{"compound": "orthorhombic ScLiGaAl", "space_group": "Pmmm", "method": "r²SCAN", "density [g/cm^3]": 3.590, "nearest-neighbor distance averaged over all atoms [Å]": 2.877, "cell parameter a [Å]": 3.991, "b lattice parameter [Å]": 4.145, "lattice constant c [Å]": 4.155, "avg. NN distance at the Li site (12 neighbors) [Å]": 2.897}